DFT results

Formula; Symmetry; System; Theory; Remark; Result
ZnSe (F-43m) with Sb replacing 3.12% of the Se atoms (6.9×10²⁰ cm⁻³); -; ordered neutral dopants, r2SCAN lattice parameters of the pristine host, site symmetry -43m, spin-orbit coupling neglected; LAK on r2SCAN geometries; "not checked against measurements; another form is close in energy, and other methods may prefer it; its carriers are neither clearly free nor bound; the valence band edge is ill-defined"; "shift on doping of the lowest level into which the valence band edge splits (majority spin) -0.272 eV; spectral weight of the lowest level into which the valence band edge splits (majority spin) 41 %; shift on doping of the second-lowest level into which the valence band edge splits (majority spin) 0.328 eV; spectral weight of the second-lowest level into which the valence band edge splits (majority spin) 57 %"
monoclinic HfO2; P21/c; In on Hf's site next to Si on Hf's site, charge 0, spin 1/2, about C1 symmetry, nucleus: Hf with 7 O at 2.02 to 2.33 Å, 3.54 Å from the atom with the most spin; r2SCAN on HSE06 geometries; a lower, rearranged state exists; net spin on the atom (in its Voronoi cell) -0.001 electrons
alpha-quartz SiO2; -; P_Si–V_Si pair, net magnetization 1 μB (q = -2), 0 μB (q = -3), metastable geometry for q = -2; HSE06; "one charge is never the lowest (negative U); an unsure charge correction; such values missed their lab check"; "relaxation energy (charge -2, from the geometry of charge -3) 1.15 eV; Huang Rhys factor (charge -2, from the geometry of charge -3) 33; effective phonon energy (charge -2, along the -2/-3 configuration coordinate) 27 meV; relaxation energy (charge -3, from the geometry of charge -2) 1.42 eV; Huang Rhys factor (charge -3, from the geometry of charge -2) 40; effective phonon energy (charge -3, along the -2/-3 configuration coordinate) 29 meV"
second reaction intermediate of Si-Ge bond breaking in the wet etching of SiGe by aqueous HF2⁻ (cluster model Si(GeH3)(SiH3)(OH)-GeH3); -; "3 further explicit waters, etchant at 1 mol/L, associative path; at this point: with the bond broken and a new group on the center"; B3LYP-D4/C-PCM; -; "Si-Ge distance (bond to the leaving group) 3.380 Å; Si-F distance (new bond) 1.667 Å; angle between the new bond and the bond to the leaving group 175 degrees"
N2H4* → 2 NH2* step on Ru(0001) bearing an adlayer of 2.0 CH2CHCHCH2/nm²; -; 1.02 nm² of surface per periodic cell; rev-vdW-DF2; this method missed its lab check on clean surfaces' barriers; "activation barrier from the adsorbed reactant 0.39 eV; reverse activation barrier from the separately adsorbed products 2.28 eV; energy of the transition state less that on the clean surface, both relative to the gas 0.62 eV"
CO adsorbed on bare monoclinic WO3(001); -; coverage 0.92 per nm², intact; HSE06-D3//r2SCAN+rVV10; -; adsorption energy (negative if bound) -0.55 eV
otherwise hydrogen-saturated 2×1 silicon (001) surface; -; "band of the umbrella of GeH3 bonded to Si (mixed with the umbrella of GeH3 bonded to Ge; one mode per cell) at the reacting site after the step Ge2H6(g) → GeH3* + GeH3* (at the two atoms of one dimer (bare Si and bare Ge)), cell covering 2.4 square nanometres"; rev-vdW-DF2; "not checked against measurements; the product may have lower forms"; infrared intensity (per cell, field normal to the surface) 150 km/mol
RuO2; P4_2/mnm; V_Ru–C complex; r²SCAN; "not checked against measurements; run without spin, though r2SCAN would give the crystal moments"; "log10 of the vacancies per host atom needed to trap half of the C (100 °C) -57.5; log10 of the vacancies per host atom needed to trap half of the C (400 °C) -32.1; log10 of the vacancies per host atom needed to trap half of the C (800 °C) -20.3"
c-In2O3; -; Mo_In center, charge +2, spin 1/2, on the In site with 6 O at a mean 2.19 Å, about C2 symmetry, nucleus: In with 6 O at 2.10 to 2.30 Å, 3.87 Å from the atom with the most spin, mean of 2 alike; PBEsol on HSE06 geometries; -; "quadrupole coupling eQVzz/h of ¹¹⁵In -156 MHz; net spin on the atom (in its Voronoi cell) 0.003 electrons"
wurtzite AlN with Mg on 16.7% of the cation sites and Ti on 16.7% of the cation sites; -; (0001) film at -1% biaxial strain, one quasi-random Al32Mg8Ti8N48 cell, uniform polarization reversal through the layered hexagonal structure; LDA; not checked against measurements; "switching barrier 289.2 meV per formula unit; energy of the reversed state relative to the start, with the dopants left in place -1.5 meV per formula unit; spontaneous polarization (half the charge switched along c) 130.6 μC/cm²"
reaction Ir(C2H4)2(acac)* → Ir(CH3C(O)CC(CH3)O)(C2H4)2* + H* on Ir(211) precovered with 1.6 acac per nm²; -; 1.82 nm² cell, acac: acetylacetonate; harmonic transition-state theory on r2SCAN+rVV10//rev-vdW-DF2; "the same calculation in rev-vdW-DF2 missed its lab check on clean surfaces' barriers; the layer has a lower arrangement that the search missed; the layer rearranges into a higher form than its reference, and a lower one may exist; the search may have missed a lower arrangement of the layer; may be too fast, as any rise to the separated fragments isn't counted"; "log10 of the forward rate constant in s⁻¹ (200 °C) 5.5; log10 of the forward rate constant in s⁻¹ (300 °C) 6.6; log10 of the forward rate constant in s⁻¹ (400 °C) 7.4; log10 of the reaction probability per collision from the gas (300 °C, if the layer doesn't block it) 0.0"
MgZnSe2; P-4m2; interstitial Ti, an ordered alloy; r2SCAN+rVV10; -; "distance from the Ti atom to its nearest neighbour, Se (charge +4) 2.40 Å; distance from the Ti atom to its nearest neighbour, Se (charge +3) 2.48 Å; distance from the Ti atom to its nearest neighbour, Se (charge +2) 2.69 Å; distance from the Ti atom to its nearest neighbour, Zn (charge +1) 2.66 Å"
Si3H8(ads) → SiH3SiH2(ads) + SiH3(ads) on TaSi2(10-12) (Si termination, F precoverage 15.7 nm⁻²); -; 1.53 nm² of surface per periodic cell; optB88-vdW//rev-vdW-DF2; "the same calculation in rev-vdW-DF2 missed its lab check on clean surfaces' barriers; the layer has a lower arrangement that the search missed; the surface itself rearranges; counts from the reactant's rearranged layer; the search may have missed a lower arrangement of the layer; may include a further rebuilding of the surface; no saddle, and the path may rise further"; energy of the proposed path's top relative to the gas-phase reactant 1.95 eV
a regular Si-O bond near the interface of SiO2 on Si0.75Ge0.25(001) strained to Si; -; 0.6 Å into the Si0.75Ge0.25 from interface 1, total charge 0, reaction: Si-O + HF → Si-F + H-O; HISS; "one path at one site in one model; not checked against measurements"; "forward barrier 1.08 eV; reverse barrier 0.47 eV; reaction energy (final less initial state) 0.61 eV"
amorphous SiO2 on monolayer MoS2; -; "Si atom (bonded to 4 O at 1.58 to 1.80 Å; 2.7 Å from the defect's centre; 3.8 Å into the amorphous SiO2 from the interface) at an O vacancy (charge +2; 1.8 Å into the amorphous SiO2 from the interface) in a stack"; PBEsol ΔSCF on HSE06+D3(BJ) geometries; "atoms' shifts narrowly missed their lab check; one small model of the interface; includes a wider rearrangement of the stack; the frozen core made Si's shifts 12% too large in test molecules"; "core-level Si 2p binding-energy shift (relative to the mean line inside the amorphous SiO2 without the defect) 2.03 eV; initial-state part of the Si 2p shift (relative to the mean line inside the amorphous SiO2 without the defect) 2.32 eV; final-state (screening) part of the Si 2p shift (relative to the mean line inside the amorphous SiO2 without the defect) -0.29 eV"
the reaction CH3C(CH2)CH3* → CH3C(CH2)CH2* + H* on Al/Cu-terminated η2-CuAl(001) (axes b < c < a); -; -; RPBE//rev-vdW-DF2; not checked against measurements; reaction energy (each species adsorbed separately) -0.03 eV